Computed values

When an O atom (bonded to 1 In and 3 Zn at 1.92 to 2.38 Å) in amorphous InGaZnO4 of low density (5.24 g/cm³) (defect-free, quenched sample 3) is calculated with DFT-r2SCAN (remark: such values missed their lab check; a learned potential made the glass; the sign means little, as η is near 1), the quadrupole coupling C_Q of ¹⁷O is 4.03 MHz and the field-gradient asymmetry η is 0.98.
When an O atom (bonded to 1 In, 1 Ga and 1 Zn; 3.87 Å from the defect) at an O vacancy holding one H (charge +1; as H on metal; the missing O was bonded to 3 In and 1 Zn; nearest metals Zn at 1.7 Å, In at 2.2 Å, In at 2.5 Å, In at 2.6 Å and In at 3.4 Å) in amorphous indium gallium zinc oxide with an atomic ratio of In:Ga:Zn = 3:1:2 is calculated with HSE06 on r²SCAN geometries (remark: such values missed their lab check; a learned potential made the glass; includes a lasting rearrangement of the glass), the quadrupole coupling C_Q of ¹⁷O is -5.00 MHz.
We ran DFT-r2SCAN on an O atom (bonded to 1 In, 1 Ga and 2 Zn; 3.03 Å from the defect) at an O vacancy holding two H (charge 0; as two H on metals; the missing O was bonded to 3 In and 1 Zn; nearest metals In at 2.1 Å, Zn at 2.3 Å, In at 2.5 Å, In at 2.6 Å and Zn at 3.4 Å) in amorphous In-Ga-Zn oxide (In:Ga:Zn = 1:1:2) (remark: such values missed their lab check; a learned potential made the glass; includes a lasting rearrangement of the glass) and found that its quadrupole coupling C_Q of ¹⁷O is -3.08 MHz and its field-gradient asymmetry η is 0.48.
When an O atom (bonded to 2 In and 1 Zn; to 2 In, 1 Ga and 1 Zn without the defect; 2.85 Å from the defect) at an O vacancy (charge +2; the missing O was bonded to 4 In; nearest metals In at 2.1 Å, In at 2.5 Å, In at 2.6 Å, In at 2.7 Å and Zn at 3.6 Å) in amorphous indium gallium zinc oxide with an atomic ratio of In:Ga:Zn = 2:1:1 is calculated with LAK on r²SCAN geometries (remark: such values missed their lab check; a learned potential made the glass), the quadrupole coupling C_Q of ¹⁷O is 2.90 MHz.
When an O atom (bonded to 1 In and 2 Ga at 1.81 to 2.20 Å) in amorphous In-Ga oxide (In:Ga = 1:5) (defect-free, quenched sample 1) is calculated with DFT-r2SCAN (remark: such values missed their lab check; a learned potential made the glass), the quadrupole coupling C_Q of ¹⁷O is -4.47 MHz and the field-gradient asymmetry η is 0.35.
We ran LAK on r²SCAN geometries on an O atom (bonded to 1 In, 1 Ga and 2 Zn; 2.69 Å from the defect) at an O vacancy (charge +2; the missing O was bonded to 1 In and 2 Ga; nearest metals Ga at 2.2 Å, In at 2.6 Å, Ga at 3.0 Å, Zn at 3.4 Å and In at 3.5 Å) in amorphous indium gallium zinc oxide with an atomic ratio of In:Ga:Zn = 1:3:2 (remark: such values missed their lab check; a learned potential made the glass; includes a lasting rearrangement of the glass) and found that its quadrupole coupling C_Q of ¹⁷O is -3.01 MHz.
When an O atom (bonded to 1 Ga and 2 Zn; to 1 Ga and 3 Zn without the defect; 3.17 Å from the defect) at an O vacancy holding two H (charge 0; as two H on metals; the missing O was bonded to 1 Ga and 3 Zn; nearest metals Zn at 1.6 Å, Ga at 1.9 Å, Zn at 1.9 Å, Zn at 3.0 Å and Zn at 3.2 Å) in non-crystalline Ga-Zn oxide of metal composition Ga:Zn = 1:2 is calculated with LAK on r²SCAN geometries (remark: such values missed their lab check; a learned potential made the glass), the quadrupole coupling C_Q of ¹⁷O is 2.89 MHz.